Simulation summary

| crystal | case | method | remark | result |
|---|---|---|---|---|
| clean m-HfO₂(1̄11) | reaction N2H4 → NHNH2* + H* (dissociative adsorption), slab area 1.31 nm² per cell | r²SCAN+rVV10 | - | change in the outward cell dipole on forming the adsorbed products, relative to the surface before the step 0.44 e Å |
| (101)-oriented alpha-cristobalite SiO₂ with a silanol number of 4.9 OH/nm2 (all single silanols) | reaction O-H* + Si(OMe)4 + H2O → O-Si(OMe)3* + MeOH + H2O (first ligand exchange), slab area 1.63 nm² per cell | r²SCAN+rVV10 | - | shift in the cell's dipole toward the vacuum after the step and purge of any gaseous product, referenced to the pre-step surface 0.58 e Å |
| hydrogen-terminated Si(001)-2×1 surface | reaction CH3(g) + H* → CH4(g) (abstraction by a radical) at a surface Ge atom next to Ge, slab area 2.36 nm² per cell | r²SCAN+rVV10 | - | change in the slab's outward dipole per supercell on going from the initial surface to the saddle point 0.07 e Å; net Hirshfeld charge on the reacting Ge centre at the saddle point 0.05 e; net Hirshfeld charge on the reacting H centre at the saddle point -0.05 e; net Hirshfeld charge on the reacting C centre at the saddle point -0.10 e; shift in the cell's dipole toward the vacuum after the step and purge of any gaseous product, referenced to the pre-step surface -0.01 e Å |
| H-terminated Si(111) (one H per surface Si atom) | etch step (*Si)3Si(OCH3) + H2O(g) → (*Si)2Si(OCH3)(OH) + *SiH (H2O breaking the Si-Si back bond), supercell cross-section 1.15 nm² | r²SCAN+rVV10 | - | μ_⊥(TS) − μ_⊥(initial surface) per cell, positive toward the vacuum 0.28 e Å; TS Hirshfeld charge (reacting O atom) -0.15 e; TS Hirshfeld charge (reacting H atom) 0.05 e; dipole change Δμ per cell along the outward surface normal (adsorbed-product state minus starting surface) 0.22 e Å |
| bare surface of noncrystalline Al₂O₃ | etch step *AlF + HF(g) → *AlF-F + H (on 1 O) (HF splitting its H-F bond; once the site has reacted with 1 HF), at a site with one Al that starts bonded to F at 1.66, O at 1.71, O at 1.79 and O at 1.83 Å, 1.11 nm² cell | r²SCAN+rVV10 | one patch of a glass that a learned potential made | dipole change Δμ per cell along the outward surface normal (adsorbed-product state minus starting surface) -0.36 e Å |
| amorphous Si₂N₂O with 1.7 × 10¹⁴ NH₂/cm², 3.4 × 10¹⁴ OH/cm² and 3.4 × 10¹⁴ NH/cm² | etch step (*NH)(*O)SiF2 + HF(g) + H2O(g) → (*NH)SiF3 + *OH + H2O(g) (HF breaking the Si-O back bond, with H2O as the proton's relay; once the site has reacted with 1 HF), at the Si that loses its 1.62 Å bond, starting from F at 1.58 and 1.60 Å, O at 1.62 Å and N at 1.68 Å, 1.18 nm² surface cell | r²SCAN+rVV10 | one patch of a glass that a learned potential made; one site of one small amorphous model; the saddle covers only a later part of the step; the surface is metastable, as it has a lower form | μ_⊥(TS) − μ_⊥(initial surface) per cell, positive toward the vacuum -0.53 e Å; TS Hirshfeld charge (reacting Si atom) 0.49 e; TS Hirshfeld charge (reacting F atom) -0.16 e |
| bare (001) surface of monoclinic ZrO₂ | etch step *OH + *OH → *O + H2O(g) (H2O forming from OH and a neighbouring OH; once the site has reacted with 2 HCl), supercell cross-section 1.07 nm² | r²SCAN+rVV10 | the surface is metastable, as it has a lower form | μ_⊥(TS) − μ_⊥(initial surface) per cell, positive toward the vacuum 0.09 e Å; vacuum-aligned highest occupied level of the product slab, free of gaseous products -7.99 eV; bottom of the slab's unoccupied states relative to vacuum at the end of the step, with any evolved gas removed -4.01 eV; outward dipole difference per cell, μ_final − μ_initial, between the surfaces after and before the step, with any gaseous product desorbed -0.13 e Å |
| H-terminated Ge(110) (one H per surface Ge atom) | etch step (*Ge)(*GeH)Ge(OH)2 + H2O(g) → (*Ge)Ge(OH)3 + *GeH2 (H2O breaking the Ge-Ge chain bond; once the site has reacted with 1 H2O), supercell cross-section 1.36 nm² | r²SCAN+rVV10 | - | μ_⊥(TS) − μ_⊥(initial surface) per cell, positive toward the vacuum 0.07 e Å; TS Hirshfeld charge (reacting O atom) -0.19 e; TS Hirshfeld charge (reacting H atom) 0.04 e; dipole change Δμ per cell along the outward surface normal (adsorbed-product state minus starting surface) 0.08 e Å |
| AlN(101̄0) with NH₂ and H coadsorbed on all surface Al and N sites, respectively (one per site) | reaction N-AlMeCl* + N → N-AlCl(CH2)* + NH (hydrogen abstraction by a radical; following N-H* + AlMe2Cl → N-AlMeCl* + CH4; the grafted Al is bonded to one N and one NH2 of the surface), slab area 0.93 nm² per cell | r²SCAN+rVV10 | - | shift in the cell's dipole toward the vacuum after the step and purge of any gaseous product, referenced to the pre-step surface -0.11 e Å |
| bare β-Ga2O3(010) | etch step SOCl2(g) → Cl (on 2 Ga) + SOCl (on 1 Ga and 1 O) (SOCl2 breaking its S-Cl bond), 1.37 nm² cell | r²SCAN+rVV10 | the surface is metastable, as it has a lower form | dipole change Δμ per cell along the outward surface normal (adsorbed-product state minus starting surface) 0.23 e Å |
| bare bixbyite In2O3(111) | etch step SOCl2(g) → Cl (on 2 In) + SOCl (on 1 In and 1 O), with the surface's In-O parted (SOCl2 breaking its S-Cl bond), 1.78 nm² cell | r²SCAN+rVV10 | - | dipole change Δμ per cell along the outward surface normal (adsorbed-product state minus starting surface) -0.25 e Å |
| β-Si3N4(0001) with 6.0 F and 6.0 NH per nm² | etch step (*N)2SiF2 + HF(g) + NH3(g) → (*N)SiF3 + *NH + NH3(g) (HF breaking the Si-N back bond, with NH3 as the proton's relay; once the site has reacted with 1 HF; the site also has a dative bond to *NH2), 1.50 nm² cell | r²SCAN+rVV10 | other bonds change too | outward dipole difference per cell, μ_final − μ_initial, between the surfaces after and before the step, with any gaseous product desorbed 0.03 e Å |
| bare (110) surface of GaAs | etch step *GaF + F2(g) → *GaF-F + F (on 1 As), where F is shared with Ga (F2 splitting its F-F bond; once the site has reacted with 1 F2), supercell cross-section 1.35 nm² | r²SCAN+rVV10 | - | dipole change Δμ per cell along the outward surface normal (adsorbed-product state minus starting surface) -0.14 e Å |